{"formula": "Hf₂S₄Te₂V", "sg": "#12", "case": "2D sheet, 2-layer", "xc": "DFT (LDA)", "remark": "doubtful", "density of states within about 0.2 eV of the Fermi level [states/eV per atom]": 0.552}
{"formula": "I₆Li₂Te", "case": "neutral Te monovacancy in a sheet, pure-element reservoirs, 63-atom supercell", "xc": "DFT-PBEsol", "defect formation energy [eV]": 3.74}
{"formula": "Te₅V", "sg": "#63", "case": "2D sheet, 2-layer", "xc": "BEEF-vdW", "net moment [μB per atom]": 0.17}
{"formula": "Fe₄MnNiPt₄", "sg": "#99", "case": "Ru substitutional on Fe (site 2 of 4), 12.5% Ru doping", "xc": "MS-B86bl", "remark": "not the ground state", "density of states within about 0.4 eV of the Fermi level [states/eV per atom]": 0.704, "spin polarisation near the Fermi level [%]": -28.80, "net spin moment of the cell [μB]": 33.13, "largest spin moment on one atom [μB]": 3.758}
{"formula": "CoTeY₃", "sg": "#11", "case": "(110) facet, 3.5 Å slab", "xc": "vdW-DF2", "calculated band gap [eV]": 0.00}
{"formula": "GaIn₄P₄Sb", "sg": "#44", "case": "(010) facet, 8.4 Å slab", "xc": "HISS+SOC", "electron affinity [eV]": 3.83}
{"formula": "Mg₂Ru₂Sn", "case": "(100)-oriented film, film thickness ~10 Å, plane indexed on the ordered lattice", "xc": "DFT-r2SCAN", "calculated band gap [eV]": 0.00}
{"formula": "Ge3Si2C3", "sg": "Fmm2", "xc": "DFT-HSE06", "calculated band gap [eV]": 0.94}
{"formula": "PdNi2Sn", "sg": "P4/mmm", "case": "Zn substituting for Pd, 1 in 8", "xc": "PET-OMAD-S (machine-learned potential)", "substitution energy [eV]": 0.45}
{"formula": "InSr₂", "sg": "#157", "case": "Ag substitutional on In (6-fold site), site fraction 1/9", "xc": "vdW-DF2", "remark": "doubtful: it includes the strain energy of another functional's geometry", "substitution energy [eV]": 0.21}
{"formula": "A15 V3Sb", "sg": "Pm-3n", "case": "Ge substituting for Sb, 1 in 8", "xc": "r2SCAN+SOC", "density of states within about 0.4 eV of the Fermi level [states/eV per atom]": 0.810}
{"formula": "Cd₅SeTe₄", "sg": "#44", "case": "(100) facet, 9.1 Å slab", "xc": "DFT-HSE06", "surface energy [J/m²]": 0.24}
{"formula": "F₃Sn", "sg": "#225", "xc": "DFT (LDA)", "calculated widest gap near the Fermi level [eV]": 2.636, "calculated gap between filled and empty levels [eV]": 2.636}
{"formula": "La₂RhZn₃", "sg": "#25", "xc": "optB88-vdW", "density of states within about 0.4 eV of the Fermi level [states/eV per atom]": 0.737}
{"formula": "AlMoTaTi", "sg": "#99", "xc": "BLYP", "density of states within about 0.4 eV of the Fermi level [states/eV per atom]": 0.583}
{"formula": "CaMg2Pt", "sg": "Pnma", "case": "neutral Ca-on-Pt antisite, 32-atom cell", "xc": "LAK", "density of states within about 0.4 eV of the Fermi level [states/eV per atom]": 0.475}
{"formula": "AgCeGe", "case": "(112̄0)-oriented film, t ≈ 9 Å, outermost Ce atoms replaced with Gd", "xc": "DFT-PBEsol", "remark": "doubtful", "net moment [μB per atom]": 1.33}
{"formula": "Cl₆In₂MnPb", "sg": "#148", "xc": "DFT-HSE06", "calculated widest gap near the Fermi level [eV]": 3.424, "calculated gap between filled and empty levels [eV]": 3.424, "largest spin moment on one atom [μB]": 4.560}
{"formula": "SrHfPd2", "sg": "P4/mmm", "case": "neutral Hf-on-Pd antisite, 32-atom cell", "xc": "AM05", "density of states within about 0.4 eV of the Fermi level [states/eV per atom]": 0.707}
{"formula": "NbO", "sg": "Pm-3m", "case": "Gd substituting for Nb, 1 in 12", "xc": "DFT-HSE06", "density of states within about 0.4 eV of the Fermi level [states/eV per atom]": 0.205, "spin polarisation near the Fermi level [%]": 1.74, "net spin moment of the cell [μB]": 7.093, "largest spin moment on one atom [μB]": 6.865}
{"formula": "Sc₆SiSn₂", "sg": "#157", "case": "Nb substitutional on Sc (12-fold site), site fraction 1/18", "xc": "PBEsol+DMFT", "largest lasting moment of a d shell in the paramagnet [μB]": 0.283, "largest instantaneous moment of a d shell [μB]": 1.815}
{"formula": "RhNi3Ge4", "sg": "Pm", "case": "neutral Rh vacancy, 32-atom cell, from the pure elements", "xc": "MACE-MPA-0 (machine-learned potential)", "defect formation energy [eV]": 1.67}
{"formula": "Ba2PoMnO6", "sg": "Fm-3m", "xc": "r2SCAN+rVV10", "remark": "not the ground state", "net moment [μB per atom]": 0.30}
{"formula": "H₂Hf₂Pd", "sg": "#139", "case": "neutral Hf monovacancy, 25 atoms per supercell", "xc": "DFT-HSE06", "density of states within about 0.4 eV of the Fermi level [states/eV per atom]": 0.389}
{"formula": "ZrVS4", "sg": "Pc", "case": "(010) surface, 18.1 Å film", "xc": "HSE03", "ionization potential [eV]": 5.67}
{"formula": "TiAlNb2C4", "sg": "P-1", "xc": "r2SCAN+D3(BJ)-ATM", "density of states within about 0.4 eV of the Fermi level [states/eV per atom]": 0.204}
{"formula": "Ca2SnTe3", "sg": "Immm", "xc": "DFT (LDA)", "remark": "doubtful: it includes the strain energy of another functional's geometry", "energy of formation [eV per atom]": -1.19}
{"formula": "TaNbWMo", "sg": "P4mm", "case": "(110) surface, 11.3 Å film", "xc": "DFT (LDA)", "work function [eV]": 4.81}
{"formula": "TiNb3Al12", "sg": "Im-3m", "xc": "vdW-DF", "remark": "doubtful: it includes the strain energy of another functional's geometry", "energy of mixing from TiAl3 and NbAl3 in the Pm-3m structure [meV/atom]": -1.792}
{"formula": "In₂LaYZn₂", "sg": "#164", "xc": "DFT-r2SCAN", "energy of formation [eV per atom]": -0.58}
{"formula": "GePtSb", "sg": "#14", "xc": "DFT (LDA)", "density of states within about 0.4 eV of the Fermi level [states/eV per atom]": 0.161}
{"formula": "Ta4Ir5Zn", "sg": "P4/mmm", "case": "(101) surface, 11.4 Å film", "xc": "vdW-DF", "work function [eV]": 3.96}